{"compound": "Hf₁₀Ta₂Be₄HgSi₈Te₄", "space_group": "#10", "method": "r2SCAN+rVV10", "Wulff shape elongation": 1.02, "ECS flatness": 8.24, "fractional area of the dominant set of symmetry-equivalent faces on the Wulff polyhedron [%]": 81, "mean surface energy of the equilibrium morphology [J m⁻²]": 0.43, "sphericity of the Wulff shape": 0.48}